First-principles data

compound	symmetry	system	method	remark	S (900 K, doping 1e+18 cm⁻³) [μV K⁻¹]	S (900 K, doping 1e+19 cm⁻³) [μV K⁻¹]	S (900 K, doping 1e+20 cm⁻³) [μV K⁻¹]	S (900 K, doping 1e+21 cm⁻³) [μV K⁻¹]
IrSnCuS$_4$	Imma	n-type carriers	r2SCAN + SOC	The undoped crystal's own electrons and holes change the coefficient by 10 μV/K or more up to 10¹⁸ per cm³ at 900 K, and the second set's often at heavier doping and lower temperature too. Those values hang on the gap, and on giving electrons and holes the same relaxation time. r2SCAN usually makes a gap too narrow. HSE06 gives these bands a gap of 1.54 eV	-508	-384	-212	-112